Calculated properties

crystal  system  functional  remark  result
surface-hydroxylated (0001) α-Al2O3 (areal density of bridging OH = 15.3 nm⁻²)  N atom (in a molecule with no bond to the surface; bonded to N and C) of intact adsorbed benzotriazole, coverage 0.73 per nm²  r2SCAN ΔSCF on r2SCAN+rVV10 geometries  not checked against measurements  core-level N 1s binding-energy shift (relative to N bonded to N and C in gaseous benzotriazole) -1.18 eV; initial-state part of the N 1s shift (relative to N bonded to N and C in gaseous benzotriazole) -0.26 eV; final-state (screening) part of the N 1s shift (relative to N bonded to N and C in gaseous benzotriazole) -0.92 eV
OH- and H-passivated Si(100)-2×1 (one of each per dimer, OH lining one side of the row and H the other)  N atom (in C12H31MoN4; bonded to 2 C and Mo; accepting an H bond from O) of reacted Mo(NtBu)2(NMe2)2 (turned into C12H31MoN4 (with H from the slab, on O)), coverage 0.42 per nm²  r2SCAN ΔSCF on r2SCAN+rVV10 geometries  not checked against measurements; the surface is metastable, as it has a lower form; other products may be lower  core-level N 1s binding-energy shift (relative to N bonded to 2 C and Mo in gaseous Mo(NtBu)2(NMe2)2) -0.75 eV; initial-state part of the N 1s shift (relative to N bonded to 2 C and Mo in gaseous Mo(NtBu)2(NMe2)2) 0.17 eV; final-state (screening) part of the N 1s shift (relative to N bonded to 2 C and Mo in gaseous Mo(NtBu)2(NMe2)2) -0.92 eV
CH3-functionalized a-SiO2 with 4.1 Si-CH3 sites per nm²  N atom (in NO; bonded to O, and to C of the surface) of reacted NO (turned into CH3NO (with CH3 from the slab, on Si)), coverage 0.69 per nm²  PBEsol ΔSCF on r2SCAN+rVV10 geometries  not checked against measurements; one small patch, and a learned potential made the glass; other products may be lower; less sure, as electrons probably drifted into a level that the hole pulls down; about the mean of a spin-split line  core-level N 1s binding-energy shift (relative to N bonded to 3 H in gaseous NH3) 0.18 eV
Si3N4/GaN system (polar GaN orientations)  N atom (bonded to 1 H at 1.02 Å and 2 Si at 1.71 to 1.75 Å; 3.2 Å from the defect's centre; 2.2 Å into the amorphous Si3N4 from the interface at the N face (000-1) of GaN) at an N vacancy (charge +3; 5.3 Å into the amorphous Si3N4 from the interface at the N face (000-1) of GaN) in a stack  r2SCAN ΔSCF on HSE06 geometries  atoms' shifts narrowly missed their lab check; one small model of the interface; includes a wider rearrangement of the stack  core-level N 1s binding-energy shift (relative to the same atom without the defect) 0.54 eV